Computed values

Within RPBE on rescaled r2SCAN geometries, an isolated 0.56 nm thick (10-10) slab of palladium silicide (Pd2Si) (No. 189) (7 atomic layers, both faces Pd-terminated and cut 0.34 Å above the next Si layer) is found to have a density of states at the Fermi level of 0.289 states/(eV atom).
Within HSE06 + one-dimensional multiphonon theory, a substitutional Mn impurity at the La site in A-type La2O3 (net spin 2 μB at charge +2 and 3 μB at charge +1) (remark: one charge is never the lowest (negative U); the carrier changes its orbital on the way; the host also self-traps holes; from an extrapolated curve; such values missed their lab check badly, and real capture can be far faster) is found to have a direct multiphonon capture cross-section at 300 K (hole capture at charge +1) of 4.3e-17 cm², a direct multiphonon capture cross-section at 150 K (hole capture at charge +1) of 1.6e-17 cm², a direct multiphonon capture cross-section at 450 K (hole capture at charge +1) of 6e-17 cm², a direct multiphonon capture coefficient at 300 K (hole capture at charge +1) of 3.3e-10 cm³/s and an activation energy of the capture cross-section near 300 K (hole capture at charge +1) of 0.03 eV.
Within DFT (r2SCAN), an O atom (bonded to 2 In and 1 Zn; 3.03 Å from the defect) at an O vacancy holding one H (charge +1; as H on metal; the missing O was bonded to 4 In and 1 Zn; nearest metals Zn at 1.9 Å, In at 2.4 Å, In at 2.6 Å, In at 2.8 Å and In at 2.8 Å) in In-Zn-O in the amorphous phase (In:Zn at. ratio 5:1) (remark: such values missed their lab check; a learned potential made the glass) is found to have a quadrupole coupling C_Q of ¹⁷O of 5.03 MHz and a field-gradient asymmetry η of 0.49.
A complex of an interstitial H atom and a substitutional Si impurity in Ge (at the measured lattice, charge -1, atom: Si with 1 H at 1.57 Å and 4 Ge at 2.39 to 2.66 Å, part of the defect) was studied in DFT (r2SCAN), where its Bader charge of Si (ground state) equals 0.92 e.
a cluster of 4 Nb atoms on the bare TiN(100) surface (unreacted with the surface) was studied in r2SCAN+rVV10 (remark: this method missed its lab check; a much lower form may have been missed), where its energy of the heaped or upright form less the flat-lying form equals 4.10 eV.
loss of H from the side group of cyclo[C(C(CH2)2)CH(O)CHC(C)CHCH]* to the surface, giving cyclo[C(C(CH)(CH2))CH(O)CHC(C)CHCH]* + H*, on Ru(0001) was studied in harmonic transition-state theory on r2SCAN+rVV10//rev-vdW-DF2 (remark: the same calculation in rev-vdW-DF2 missed its lab check on barriers), where its log10 of the forward rate constant in s⁻¹ (200 °C) equals 4.5, its log10 of the forward rate constant in s⁻¹ (300 °C) equals 6.1, its log10 of the forward rate constant in s⁻¹ (400 °C) equals 7.2 and its log10 of the backward rate constant in s⁻¹ (300 °C, per site at unit coverages) equals 6.5.
[Co(H2O)6]²⁺ + C2H3O3⁻ = [Co(C2H3O3)(H2O)4]⁺ + 2 H2O (aqueous) (ligand, in any protonation state: glycolate) was studied in r2SCAN-D4/SMD//B3LYP-D4 with no outer waters (remark: the same calculation in ωB97M-V/SMD missed its lab check; the method's mean absolute error on like measurements is 8.8 log units), where its log10 of the binding constant at 25 °C equals 6.0.
Within r2SCAN-D4//ωB97X-D3(BJ), dissociative ionization of gaseous Zn(SiH3)2 to Zn(SiH3)⁺ + SiH3 + 2e⁻ by electron impact (remark: not checked against measurements) is found to have a thermochemical threshold energy at 0 K of 9.73 eV.
Within DFT (r2SCAN), slip by 1/3[-12-10] on the (10-10) plane in Hf (No. 194) (under 3% compressive strain along the plane's normal, counting the work against that constant stress) is found to have a slip vector length of 3.198 Å.
Within binary-encounter-Bethe (BEB) theory on Hartree-Fock orbitals with an ωB97M-V threshold, gaseous BClBr (name: bromochloroboron) (remark: not checked against measurements) is found to have a total electron-impact ionization cross section at 70 eV of 8.70 Å², a total electron-impact ionization cross section at 100 eV of 8.25 Å², a total electron-impact ionization cross section at 200 eV of 6.27 Å², a total electron-impact ionization cross section at 500 eV of 3.55 Å² and a total electron-impact ionization cross section at 1000 eV of 2.12 Å².
The reaction H* + H* → H2(g) (recombinative desorption) at an adatom and the nearest rest atom (N-H and Al-H) on H-covered AlN(0001)-2×2 with N adatoms (1.00 nm² cell) was studied in RPBE//r2SCAN+rVV10 (remark: r2SCAN+rVV10 missed its lab check on barriers), where its activation barrier equals 2.81 eV and its reverse barrier (from the adsorbed products) equals 0.21 eV.
V3B2 (P4/mbm) was studied in PBEsol + Boltzmann transport (remark: the same calculation in r2SCAN missed its lab check), where its phonon-limited resistivity at 295 K (along a) equals 11.1 μΩ cm, its phonon-limited resistivity at 295 K (along c) equals 6.46 μΩ cm and its phonon-limited resistivity at 295 K (averaged over directions) equals 8.94 μΩ cm.
Within rev-vdW-DF2, Al adatom on Ni(111) (remark: this method missed its lab check) is found to have a formation energy (against Al(s)) of -0.64 eV.
Within DD-PBE0 on HSE06 geometries, a complex of a substitutional Pt impurity and a substitutional N impurity in Si (charge 0, spin 1/2, about C1 symmetry, nucleus: N with 3 Si at 1.88 Å and 1 Pt at 2.48 Å, part of the defect, 2.48 Å from the atom with the most spin) (remark: this charge is never the stable one) is found to have an isotropic ¹⁴N hyperfine coupling a of -0.12 MHz, an axial ¹⁴N hyperfine coupling b (A∥ = a + 2b) of 0.91 MHz, a quadrupole coupling eQVzz/h of ¹⁴N of -2.02 MHz and a net spin on the atom (in its Voronoi cell) of 0.018 electrons.
a bilayer of α-In2Se3 (fourfold side up) on α-In2Se3 (fourfold side down) in AbBcA BaCcB stacking (under a vertical pressure of 8 GPa, sites lettered from the bottom, anions in capitals) was studied in HSE06 on r2SCAN+rVV10 geometries (remark: not checked against measurements; a layer's own planes slip at some shifts, so it may keep its form only by symmetry; the stacking is a saddle in r2SCAN+rVV10 once the layers' own planes may shear), where its valence band maximum relative to the vacuum above (at 0.42 of the way from Γ to K) equals -4.887 eV, its share of the valence band maximum on layer 1 from the bottom equals 50 %, its share of the valence band maximum on layer 2 from the bottom equals 50 %, its conduction band minimum relative to the vacuum above (at Γ) equals -4.063 eV, its share of the conduction band minimum on layer 1 from the bottom equals 48 % and its share of the conduction band minimum on layer 2 from the bottom equals 52 %.
An O atom (bonded to 2 Ga and 1 Zn; 2.85 Å from the defect) at an O vacancy holding one H (charge -1; as H on metal; the missing O was bonded to 2 In and 1 Ga; nearest metals In at 1.9 Å, In at 2.1 Å, Ga at 2.9 Å, In at 3.1 Å and Ga at 3.2 Å) in amorphous In-Ga-Zn oxide (In:Ga:Zn = 4:2:3) was studied in LAK on r2SCAN geometries (remark: such values missed their lab check; a learned potential made the glass; it may ionize in a larger cell; metals trap two of the electrons, and in HSE06 such forms are almost never as stable as charge +1; includes a lasting rearrangement of the glass), where its quadrupole coupling C_Q of ¹⁷O equals 5.11 MHz.
Within DFT (PBEsol), Ca- and O-deficient CaTiO3 perovskite (1 V_Ca and 1 V_O in 8 formula units) (lowest arrangement found, stress-free, space group P1, pseudocubic axes a ≤ b ≤ c) (remark: the same calculation in r2SCAN+rVV10 missed its lab check; functionals give different space groups; the cell is polar, so this may be a frozen ferroelectric's response) is found to have a soft-mode frequency along a of 94 cm-1, a soft-mode frequency along b of 270 cm-1, a soft-mode frequency along c of 96 cm-1, a soft-mode share of the ionic permittivity along a of 0.23, a soft-mode share of the ionic permittivity along b of 0.09 and a soft-mode share of the ionic permittivity along c of 0.22.
Within DFT (r2SCAN), a Zn atom (bonded to 5 O; 2.82 Å from the defect) at interstitial H (charge +1; as a hydroxyl; nearest metals Zn at 2.4 Å, Ga at 2.5 Å, In at 2.7 Å, Zn at 2.8 Å and Ga at 3.1 Å) in amorphous In-Ga-Zn oxide (In:Ga:Zn = 2:1:1) (remark: not checked against measurements; a learned potential made the glass; without the cell's charged background, about 0.2 eV higher per unit of positive charge; with the core hole its sign may differ) is found to have an initial-state Zn 1s binding-energy shift (relative to its element's mean in the defect-free film) of -0.12 eV and an initial-state Zn 1s binding-energy shift (relative to the same atom without the defect) of 0.16 eV.
a shorted metal-ferroelectric-metal structure of Pca2_1 Hf0.5Zr0.5O2(001) with Mo(110) as top and bottom electrodes (8 cation planes thick, ordered alloy, bcc Mo strained to fit the film, abrupt single-domain model, polarization counted from cubic fluorite, with Ti in place of all the outermost cations at its top interface, at the top electrode) was studied in PBEsol on r2SCAN+rVV10 geometries (remark: the same calculation in r2SCAN+rVV10 missed its lab check; includes any change in the interface's bonding), where its change in the electron barrier on polarization switching (pointing away from the electrode minus toward it) equals -0.62 eV.
Within PBEsol ΔSCF on r2SCAN+rVV10 geometries, a surface O atom (bonded to 2 Si; 1.6 Å below the surface's top heavy atom; one of 14 alike) of a-SiO2 (4.1 Si-CH3/nm²) (remark: its lab check passed, but had no case like this; one small patch, and a learned potential made the glass) is found to have a core-level O 1s binding energy (from the vacuum level, calibrated to one measured line) of 537.08 eV and a core-level O 1s binding-energy shift (relative to the substrate's own line) of -0.23 eV.
Within ωB97M-V//ωB97X-D3(BJ), the gas-phase DEA reaction RuBr2(CO)2 + e⁻ → RuBr(CO)2 + Br⁻ (remark: not checked against measurements) is found to have a thermochemical threshold energy at 0 K of -0.91 eV.
the gas-phase dissociative electron attachment e⁻ + SiHBr2 → SiBr2⁻ + H was studied in ωB97M-V//ωB97X-D3(BJ) (remark: not checked against measurements), where its thermochemical threshold energy at 0 K equals 0.54 eV.
Si–O bond cleavage in Si(OSiH3)(OH)2-OSiH3 (a cluster model of SiO2) by HF together with H3O⁺ in aqueous solution (3 further explicit waters, etchant at 1 mol/L, its parts already together, an alternative to the lowest path found, associative path) was studied in ωB97M-V/SMD//B3LYP-D4 (remark: this method missed its lab check), where its Gibbs energy barrier at 25 °C (largest rise from the reactants or any minimum reached first) equals 67.9 kJ/mol.
Within DFT (r2SCAN), an O atom (bonded to 1 Ga and 2 Zn; 3.61 Å from the defect) at an O vacancy (charge 0; the missing O was bonded to 1 In and 2 Ga; nearest metals Ga at 1.5 Å, In at 1.7 Å, Ga at 2.5 Å, Zn at 3.3 Å and In at 3.4 Å) in amorphous InGaZnO4 of low density (5.53 g/cm³) (remark: not checked against measurements; a learned potential made the glass; with the core hole its sign may differ) is found to have an initial-state O 1s binding-energy shift (relative to its element's mean in the defect-free film) of -0.41 eV and an initial-state O 1s binding-energy shift (relative to the same atom without the defect) of -0.23 eV.
Within hybrid DFT (HSE06), (O2)_i in amorphous In–Ga–Zn–O (In:Ga:Zn = 1:2:1) (at a site beside a void where it rests at charge 0 as a triplet O2 molecule, with O bonded to In at 2.59 Å, and O bonded to In at 2.45 Å, Fermi level at the conduction band minimum, against O2 gas) (remark: a learned potential made the glass; not checked against measurements, and a related check on crystals missed; without dispersion; one site in one model; includes a lasting rearrangement of the glass) is found to have a formation energy (charge -1) of -0.66 eV.
Within PW6B95-D3(BJ)//ωB97X-D3(BJ), the gas-phase insertion MoH2Cp2 + SiH2 → MoH(SiH3)Cp2 (remark: the same calculation in ωB97M-V missed its lab check on activation energies) is found to have an activation enthalpy at 298 K (from separated reactants, singlet path) of -93.6 kJ/mol.
Within r2SCAN on r2SCAN+rVV10 geometries, a free-standing (001) film of 6 cation layers cut from polar orthorhombic (Pca21) ZrO2 (polar axis c, bare, faces named by its polarization as cut) (remark: not checked against measurements; the film left that phase as it relaxed, and what it became depends on the search) is found to have an excess energy per surface area (mean of both faces, relative to the crystal) of 1.591 J/m², an energy relative to the bulk monoclinic (P21/c) phase of 491.7 meV per cation and a vacuum level at the polarization's positive face minus that at its negative face of 0.00 eV.
Be_Ga at the 180° (10-10) domain wall in wurtzite GaN (the zigzag inversion boundary IDB*, charge -1, one defect per 99 Å² of wall) was studied in r2SCAN+rVV10 (remark: not checked against measurements; uncorrected for its images' field, which can attract the wall), where its binding energy to the wall (positive if they attract) equals 0.146 eV and its size of its energy difference between the two domains equals 0.000 eV.
the aqueous conversion of [Ta(C3H6NO3)(OH)4] (octahedral, singlet, ligand bound by 1 alcohol O and 1 carboxyl O, protonated at amine N) to [Ta(C3H5NO3)(OH)3(H2O)] (pentagonal bipyramidal, singlet, ligand bound by 1 alcohol O, 1 amine N and 1 carboxyl O) (balanced by liquid water; ligand, in any protonation state: L-serinate) was studied in PBE0-D3(BJ)/SMD//B3LYP-D4 with no outer waters (remark: not checked against measurements), where its standard Gibbs energy change at 25 °C equals 16.9 kJ/mol.
Within one-shot HSE06 on r2SCAN+rVV10 orbitals and geometries, an unsupported r-HfO2(111) film (R3, 5 cation layers) (indexed on a 5.1 × 5.1 × 5.1 Å cell, with 4 H2O taken up on each face per 44 Å² cell, faces named by its polarization as cut) (remark: the same calculation in r2SCAN+rVV10 missed its lab check; the film left that phase as it relaxed, and what it became depends on the search; rough, as the bare film leaves this phase) is found to have an energy change from the bare film (per H2O taken up, negative if favorable) of -1.000 eV.
CoCp(CO)2 adsorbed on Ir(111), with a quarter layer of O in fcc hollows (2×2) (coverage 0.98 per nm², reacted: split into CoC6H5O (on Ir) and CO (on Ir), 1 Co-C bond opened) was studied in rev-vdW-DF2 (remark: not checked against measurements; other products may be lower), where its reactive adsorption energy from the gas (negative if exothermic) equals -2.87 eV.
adsorbed BF3 on the distorted bare c-TaN(100) surface (coverage 0.65 per nm², intact) was studied in r2SCAN+rVV10 (remark: the thin slab distorts; the surface is metastable, as it has a lower form), where its shortest bond from adsorbate F to surface Ta equals 2.22 Å, its shortest bond from adsorbate B to surface N equals 1.50 Å and its largest change in B-F bond length on adsorption equals 0.179 Å.